With rev-vdW-DF2, we obtain for rhombohedral Zr3O in R-3c (remark: not checked against measurements) a harmonic-phonon reaction enthalpy for formation from solid Zr and O2 gas (298 K, 1 bar) of -1.487 eV/atom. With RPBE + dilute-defect thermodynamics, we obtain for Ca vacancy in CaSi2 in R-3m (remark: not checked against measurements) a low-temperature effective formation energy at exact stoichiometry of 0.75 eV. With optB88-vdW//rev-vdW-DF2, we obtain for adsorbed WO2I2 on Si-terminated tetragonal WSi2(112) (remark: the same calculation in rev-vdW-DF2 missed its lab check on binding energies; the surface itself rearranges; some starts fell apart, so it may be short-lived) a harmonic-oscillator adsorption free energy at 10 Pa, 200 °C of -1.74 eV, a harmonic-oscillator adsorption free energy at 10 Pa, 300 °C of -1.45 eV and a harmonic-oscillator adsorption free energy at 10 Pa, 400 °C of -1.15 eV. Calculations on the reaction H(g) → H(surface) on initially bare NiAl(110), after adsorbing 8.7 H per nm² (0.92 nm² cell) with RPBE//r2SCAN+rVV10 (remark: r2SCAN+rVV10 missed its lab check) yield a cumulative average reaction energy up to this coverage, starting from zero of -2.40 eV. Calculations on a vacancy on the Hf sublattice (V_Hf) in orthorhombic HfO2 in Pca21 (charge -3, spin 1/2, about C1 symmetry, nucleus: Hf with 7 O at 2.00 to 2.31 Å, 4.15 Å from the atom with the most spin) with HSE06 (remark: this charge is never the stable one; the electron may be partly the host's own; the isotropic part lacks core polarization) yield a smallest-magnitude principal value of the ¹⁷⁷Hf hyperfine tensor of 14.0 MHz, a principal component of A(¹⁷⁷Hf) with the second-largest magnitude of 14.2 MHz and a ¹⁷⁷Hf HFC principal value A_ii (greatest in magnitude) of 23.2 MHz. Calculations on an In atom (neighbours O at 2.11, 2.14, 2.15, 2.17 and 2.18 Å; nearest metal Ga at 3.17 Å; 2.36 Å from the defect) at an O vacancy (charge +2; the missing O was bonded to 4 In; nearest metals In at 2.1 Å, In at 2.4 Å, In at 2.5 Å, In at 2.6 Å and Zn at 3.7 Å) in amorphous indium gallium zinc oxide with an atomic ratio of In:Ga:Zn = 5:1:3 with LAK ΔSCF on r2SCAN geometries (remark: not checked against measurements; a learned potential made the glass; without the cell's charged background, about 0.2 eV higher per unit of positive charge) yield a ΔE_B(In 3d) with respect to the pristine-film In average of 0.36 eV. Calculations on H2O adsorbed on a full inhibitor layer of methanesulfonic acid (bound by MeSO3H → CH3SO3* + ½ H2; 6.1 per nm²) on clean W(110) surface (1.48 nm² supercell) with transition-state theory on optB88-vdW//r2SCAN+rVV10 (remark: r2SCAN+rVV10 missed its lab check on layers' densities and losses; includes a rearrangement of the surface) yield an Arrhenius activation energy of molecular desorption at 250 °C of 1.30 eV, a decadic logarithm of the molecular desorption rate constant in s⁻¹ at 150 °C of 1.1, a decadic logarithm of the molecular desorption rate constant in s⁻¹ at 250 °C of 4.0, a decadic logarithm of the molecular desorption rate constant in s⁻¹ at 350 °C of 6.0 and a decadic logarithm of the molecular desorption rate constant in s⁻¹ at 450 °C of 7.5. With DD-PBE0, we obtain for oxygen vacancy, low-density amorphous InGaZnO4, 5.53 g/cc (N = 168 atoms, sample 1) (remark: a learned potential made the glass; not checked against measurements) a minimax barrier for long-range diffusion starting at the lowest-energy site, charge state +2 of 1.56 eV. Calculations on orthorhombic NiW2B2 in Immm (a is the shortest and c the longest lattice vector) with r2SCAN + Boltzmann transport with electron-phonon scattering (remark: this method missed its lab check on Hall coefficients for a constant mean free path) yield an ordinary R_H (B ∥ a, B → 0, 295 K) of 15.8 ×10⁻¹⁰ m³/C, an ordinary R_H (B ∥ b, B → 0, 295 K) of -3.30 ×10⁻¹⁰ m³/C, an ordinary part of the weak-field Hall coefficient at 295 K for H//c (R_H < 0 if electron-like) of 8.59 ×10⁻¹⁰ m³/C, a directionally averaged low-field Hall coefficient R_0 at T = 295 K of 7.02 ×10⁻¹⁰ m³/C and a μ_Hall (295 K, e-ph scattering only, from direction-averaged quantities) of 30 cm²/Vs. Calculations on 3-atom Cu nucleus on Cu(111) (homoepitaxy) (best structure from the search, no reaction with the substrate) with r2SCAN+rVV10 (remark: this method missed its lab check) yield an energy gain per atom on clustering of isolated adatoms (positive if clustering is favourable) of 0.23 eV, an energy to remove one atom from the cluster as an isolated adatom of 0.46 eV, a ΔE per atom relative to bulk metal of 0.72 eV and a cluster binding energy per atom with respect to atoms in vacuum (> 0 if bound) of 3.42 eV. With PBEsol on r2SCAN+rVV10 geometries, we obtain for bulk polar orthorhombic (Pca21) Hf0.5Zr0.5O2 (remark: not checked against measurements) an E − E(bulk monoclinic P21/c) of 55.2 meV per cation. With HSE06-D3(BJ)//r2SCAN+rVV10 with a CCSD(T) cluster correction, we obtain for the reaction GeH3* + H* → GeH2* + H2(g) (elimination from an adsorbed fragment; the group's H leaves with the other site's H) at neighbouring atoms of two dimers in one row (Ge-GeH3 and Ge-H) on otherwise H-covered Ge(001)-2×1 (2.56 nm² cell) (remark: not checked against measurements; no saddle was found) a forward reaction barrier, E_a,fwd of 2.36 eV. Calculations on the band of the O-H stretch of OH bonded to two Al (the 2nd highest in wavenumber of 3 such; one mode per cell) on a-Al2O3 (7.2 OH/nm²) (cell area 1.1 nm²) with r2SCAN+rVV10 (remark: one small patch, and a learned potential made the glass) yield an average length of the stretching bonds of 0.966 angstrom and a Cartesian force constant of the bonded pair projected onto the bond axis of 47.2 eV/Å². Calculations on the gas-phase reaction InH2(NCO) → InH + HNCO with transition-state theory on CCSD(T)//PBE0-D3(BJ) (remark: not checked against measurements) yield a log10 k∞ (s⁻¹) at 200 °C of -8.5, a log10 k∞ (s⁻¹) at 300 °C of -4.6 and a log10 k∞ (s⁻¹) at 400 °C of -1.9. Calculations on COOH/Pt(111) with r2SCAN+rVV10//rev-vdW-DF2 (remark: the same calculation in rev-vdW-DF2 missed its lab check) yield a formation energy (gas-phase references: H2O, CH4, H2) of 1.36 eV. Calculations on an O atom (bonded to 2 In and 1 Ga at 1.87 to 2.09 Å) in amorphous In-Ga-Zn oxide (In:Ga:Zn = 2:2:1) (defect-free, quenched sample 6) with r2SCAN (remark: such values missed their lab check; a learned potential made the glass) yield a ¹⁷O quadrupole coupling constant (C_Q) of 3.77 MHz and an electric-field-gradient (EFG) asymmetry η of 0.54. With HSE06-D3(BJ)//r2SCAN+rVV10 with a CCSD(T) cluster correction, we obtain for the etch step (*O)2SiF2 + FNO(g) → (*O)SiF3 + *ONO (FNO breaking the Si-O back bond) on (0001)-oriented α-quartz (SiO2) with 9.7 × 10¹⁴ geminal surface hydroxyls per cm² (1.44 nm² surface cell) (remark: not checked against measurements) a binding energy of the reactant to the surface (negative if bound) of -0.35 eV and a reaction energy from separated reactants to product of 0.51 eV. Calculations on (1-ethyl-1,4-cyclohexadiene)(ethylbenzene)ruthenium adsorbed on a full inhibitor layer of ethanol (bound by EtOH → C2H5O* + ½ H2; 6.7 per nm²), less one molecule per cell, on bare TiN(100) (1.78 nm² cell) with transition-state theory on r2SCAN+rVV10 (remark: not checked against measurements; its electronic state is in doubt; with estimated vibrations) yield an Arrhenius activation energy of molecular desorption at 250 °C of 0.66 eV, a log10 of the pre-exponential for desorption of the adsorbed molecule without reaction, in s⁻¹, at 250 °C of 19.1, a decadic logarithm of the molecular desorption rate constant in s⁻¹ at 150 °C of 11.1 and a decadic logarithm of the molecular desorption rate constant in s⁻¹ at 250 °C of 12.7. With PW6B95-D3(BJ)//ωB97X-D3(BJ) (ωB97X-V for some structures), we obtain for the gas-phase oxidative addition of H2O to Ru(C6H6) to form RuH(C6H6)(OH) (remark: the same calculation in ωB97M-V missed its lab check on activation energies) an enthalpic barrier at 298 K from infinitely separated reactants along the triplet reaction path of 43.2 kJ/mol. Calculations on a Ga atom (bonded to 5 O at 1.85 to 2.05 Å) in amorphous In-Ga-Zn oxide (In:Ga:Zn = 4:1:1) (defect-free, quenched sample 4) with r2SCAN (remark: such values missed their lab check; a learned potential made the glass; the sign means little, as η is near 1) yield a C_Q(⁷¹Ga) of 14.1 MHz and an electric-field-gradient (EFG) asymmetry η of 0.90. Calculations on the gas-phase reaction TiMe(OMe)3 → Ti(OMe)3 + Me with a collision-limit estimate on ωB97M-V//PBE0-D3(BJ) (remark: not checked against measurements) yield a log10 of the upper limit to the high-pressure-limit rate constant (s⁻¹) at 200 °C of -5.5, a log10 of the upper limit to the high-pressure-limit rate constant (s⁻¹) at 300 °C of -1.1 and a log10 of the upper limit to the high-pressure-limit rate constant (s⁻¹) at 400 °C of 2.0. With LAK on r2SCAN geometries, we obtain for an O atom (bonded to 3 Ga; 3.02 Å from the defect) at an O vacancy (charge 0; the missing O was bonded to 2 Ga and 2 Zn; nearest metals Zn at 1.6 Å, Ga at 1.6 Å, Zn at 2.2 Å, Ga at 2.3 Å and Ga at 3.2 Å) in a-Ga-Zn-O (cation ratio Ga:Zn = 5:1) (remark: such values missed their lab check; a learned potential made the glass) a ¹⁷O quadrupole coupling constant (C_Q) of 5.57 MHz. With DD-r2SCAN, we obtain for an interstitial Rh atom (Rh_i) in β-Si3N4 (spin state with total moment 1 μB for defect charge +2 and 2 μB for defect charge +1) (remark: a lower electronic state was found; such values missed their lab check) a vertical PL energy, conduction band electron captured by the defect at q = +2 of 5.11 eV and a vertical photoionisation energy for hole release from charge state +2 of 1.84 eV. Calculations on dissociative ionization of gaseous MoHF5 by electron impact to give rearranged MoHF4⁺, neutral F and 2 outgoing electrons with CCSD(T)//ωB97X-D3(BJ) (remark: not checked against measurements; some of this molecule's thresholds have a large triples correction; lacks the spin-orbit correction) yield a thermodynamic energy threshold E_thr at 0 K of 12.73 eV. Calculations on an O atom (neighbours Ga at 1.93 Å (which has 5 O), In at 2.09 Å (5 O), In at 2.13 Å (4 O), In at 2.50 Å (7 O)) in amorphous In-Ga-Zn oxide (In:Ga:Zn = 10:1:1) (defect-free, quenched sample 3) with r2SCAN ΔSCF (remark: not checked against measurements; a learned potential made the glass) yield a ΔE_B(O 1s) with respect to the pristine-film O average of 0.17 eV. With HSE06 on r2SCAN geometries, we obtain for an O atom (bonded to 2 In and 1 Ga at 1.84 to 2.13 Å) in a-In-Ga-O (cation ratio In:Ga = 1:1) (pristine, quenched model 1) (remark: such values missed their lab check; a learned potential made the glass) a ¹⁷O quadrupole coupling constant (C_Q) of 5.86 MHz. Calculations on the etch step *AlF + *F → AlF2(g) (the Al is an adatom, and takes F from the terrace) on RuAl(110) with 9.0 F per nm² on its terrace (1.00 nm² cell) with RPBE//r2SCAN+rVV10 (remark: not checked against measurements; its electronic state is in doubt; r2SCAN+rVV10's magnetism here may be an artefact; the open-shell product is less sure) yield a ΔE_rxn including desorption of the products of 1.68 eV and a desorption energy of the gaseous reaction product of 2.12 eV. With transition-state theory on r2SCAN+rVV10 (no better than guessing on published processes), we obtain for the initial uptake of Mo(CO)6 after the inhibitor pivalic acid (100 Pa; a full layer wherever it stays) on adsorbate-free Mo(110) against non-crystalline Si3N4 with 4.3 NH2 and 4.3 NH per square nanometre (precursor gas at 10 Pa) (remark: this method missed its lab check on sticking probabilities; first steps on ideal surfaces, not a film's selectivity; one patch of a glass that a learned potential made; the slab has a lower form; this approach missed its lab check on selectivity; uptake on Mo(110) is rough; uptake on Si3N4 is rough) a log10(R_Mo(110)/R_Si3N4) for uptake at 250 °C of -2.9 and a log10(R_Mo(110)/R_Si3N4) for uptake at 350 °C of -2.0. With harmonic transition-state theory on rev-vdW-DF2, we obtain for the reaction Rh(CH2CHCHCH)* → Rh* + CH2CHCHCH* on Rh(111) (remark: this method missed its lab check on barriers) a log₁₀ of the forward rate constant k_f (s⁻¹) at 200 °C of 7.6, a log₁₀ of the forward rate constant k_f (s⁻¹) at 300 °C of 8.6, a log₁₀ of the forward rate constant k_f (s⁻¹) at 400 °C of 9.2 and a log10 of the reverse rate constant in s⁻¹ at 300 °C, per site at unit coverages of 10.5. Calculations on the reaction cyclo[C(CC)CHCHCHCHCH]* → cyclo[C(CC)CCHCHCHCH]* + H* on Ru(10-15) with RPBE//rev-vdW-DF2 (remark: not checked against measurements) yield a reaction energy relative to isolated adsorbed species, without coadsorbate interactions of 0.12 eV. With ωB97M-V/SMD//B3LYP-D4, we obtain for the aqueous cleavage of the Al-As bond of AlCl2(H2O)-AsH2 (a cluster model of AlAs) by acid hydrolysis with H3O⁺ (3 further explicit waters, etchant at 1 mol/L, hydrolysis) (remark: this method missed its lab check; the change with temperature is unreliable; the metal has fewer neighbors than in many solids, so may react far more easily than its film; the metal may hold too few waters; ωB97M-V's barriers on metals are below measured ones) an overall free-energy barrier ΔG‡ (80 °C, largest climb from the reactants or any earlier minimum) of 56.7 kJ/mol, a base-10 logarithm of the per-bond Eyring rate in s⁻¹ at 80 °C and an etchant concentration of 1 mol L⁻¹ of 4.5, an overall free-energy barrier ΔG‡ (160 °C, largest climb from the reactants or any earlier minimum) of 73.1 kJ/mol and a base-10 logarithm of the per-bond Eyring rate in s⁻¹ at 160 °C and an etchant concentration of 1 mol L⁻¹ of 4.1. Calculations on S substituting for Si at the Σ11 (113)[1-10] symmetric tilt grain boundary in fluorite CoSi2 (one solute atom per 0.94 nm²) with r2SCAN (remark: not checked against measurements) yield a lowest segregation energy, referenced to a substitutional site in bulk CoSi2 (negative values favour segregation) of -0.36 eV.